Simulation summary

Task: estimate the r2SCAN meta-GGA result for Sb at infinite dilution in Fe-Ir compound Fe₅Ir₄ in I4/mmm, no. 139.
Answer: E_sol(Sb) 0.43 eV, enthalpy of solution of Sb at saturation 0.95 eV and volume change per Sb solute atom 5.6 Å³

Task: estimate the r2SCAN meta-GGA result for Sb at infinite dilution in CoGe₂ (cobalt digermanide) in Cmce, no. 64.
Answer: E_sol(Sb) 0.37 eV, enthalpy of solution of Sb at saturation 0.49 eV and volume change per Sb solute atom 7.7 Å³